Calculated properties

ZrPt₂S₂Se₄ (space group P3m1) by r2SCAN+D3(BJ) -> formation enthalpy -0.88 eV atom⁻¹
Zr₄PtCu (space group I422) by LAK (remark: doubtful: it includes the strain energy of another functional's geometry) -> formation enthalpy -0.45 eV atom⁻¹
ordered Ta₀.₅Nb₀.₅N (space group P31m) by vdW-DF-cx -> formation enthalpy -1.33 eV atom⁻¹
HfPd₂Al (space group P6₃/mmc) by DFT (PBEsol) -> formation enthalpy -0.84 eV atom⁻¹
Al2In2P3Sb (space group Pmm2) by DFT-LDA -> formation enthalpy -0.29 eV atom⁻¹
MoInOCl4 (space group C2) by optPBE-vdW -> formation enthalpy -1.36 eV atom⁻¹
Sr₂Ge (space group Fm3̄m) by DFT (r2SCAN) -> formation enthalpy -0.64 eV atom⁻¹
SrSbPO₆ (space group P312) by SevenNet-0 (machine-learned potential) -> formation enthalpy -2.07 eV atom⁻¹
NbTi2Mo (space group Fm-3m) by hybrid DFT (HSE06) (remark: doubtful: it includes the strain energy of another functional's geometry) -> formation enthalpy 0.14 eV atom⁻¹
ordered CaPdRuSi₀.₅Ge₁.₅ (space group C2) by DFT (PBEsol) -> formation enthalpy -0.69 eV atom⁻¹
MgTl₂S₄ (space group R3̄m) by DFT (r2SCAN) (remark: doubtful: it includes the strain energy of another functional's geometry) -> formation enthalpy -0.62 eV atom⁻¹
Sc₂HfO₅ (space group C2/c) by SevenNet-0 (machine-learned potential) -> formation enthalpy -3.56 eV atom⁻¹